Simulation summary

r²SCAN+rVV10 gives Sc5SeS4 (space group R-3m, no. 166) a ΔEf of -2.09 eV/atom.

HSE06 predicts that ZrTe7S8O32 (space group P1, no. 1) has a ΔEf of -1.14 eV/atom.

r2SCAN gives KRh2Sn (space group P6_3/mmc, no. 194) an area fraction of {0001} facets in the Wulff shape of 39 %.

r2SCAN predicts that Sc6WO12 (space group R-3, no. 148) has a density of 4.98 g/cc, an E_compound − E_competing phases of -10 meV/atom and a cohesive energy Ec of 7.05 eV/atom.

r2SCAN gives Mg15BeB144N16 (space group R3m) an average volume per atom of 7.9 Å³/atom.

r²SCANh gives BiMg24Al15N32 (space group P1, no. 1) (nonmagnetic calculation) a density of 3.41 g/cc.

r2SCAN gives IrPTe (space group Pbca, no. 61) a density of 10.25 g/cc, an E_compound − E_competing phases of 36 meV/atom and a cohesive energy Ec of 4.81 eV/atom.

r²SCAN+U gives NiSn(BO3)2 (space group R-3, no. 148) a density of 5.17 g/cc and an E_compound − E_competing phases of -30 meV/atom.

r2SCAN gives Er3Sb2Se (space group Immm) a rigidity modulus of 46 GPa and an elastic modulus of 114 GPa.

PBEsol predicts that the (110) surface of V5Se4 (space group I4/m, no. 87) has an E_vac − EF of 3.75 eV.

HSE06 predicts that Ca(VO)2(PO4)2 (space group Fdd2) has a ΔEf of -2.66 eV/atom.

r²SCAN+rVV10 predicts that ZnIn2TeS3 (space group Pm, no. 6) has a rigidity modulus of 18 GPa and an elastic modulus of 47 GPa.

the study of a defect in DD-RSH-CAM (with r²SCAN's lattice and size correction) gives a hydrogen interstitial in MgZn4Se5 (space group P3m1, no. 156) an EA − E_VBM of the defect (DD-RSH-CAM) of 1.92 eV, a deepest defect level from the nearest band edge (DD-RSH-CAM) of 1.29 eV, a depth of the hydrogen interstitial donor level below the conduction band edge, from DD-RSH-CAM of 1.29 eV and a formation energy of interstitial H⁺ with the Fermi level at the valence band maximum (DD-RSH-CAM, H2 gas reference) of 0.29 eV.

r2SCAN predicts that Cu4Te3Se (space group Pmn2_1, no. 31) has a magnetic moment of 0.00 μB per atom.

r2SCAN predicts that the (0001) surface of SiTe (space group R3m) (remark: on the Si side of (0001), next to Si) has a kinetic barrier to dissociative adsorption of CH4 gas with the r2SCAN meta-GGA of 2.076 eV, a r²SCAN transition state energy for dissociative chemisorption of CH4 of 2.08 eV and a dissociative chemisorption energy of CH4 with fragments on neighbouring sites at the r²SCAN level of 0.47 eV.

r2SCAN gives interstitial Cl in Ca4Ni3(CN)2C (space group C2/m) a relaxation volume Ω_rel of an interstitial chlorine atom of 48.1 Å3 and a net spin moment change of the simulation cell after inserting one chlorine atom of 1.17 μ_B.